Simulation summary

Within r2SCAN meta-GGA, monoclinic BiO$_4$Sc (C2/c) is found to have an average distance from the Sc site to its 8 nearest neighbors of 2.281 Å.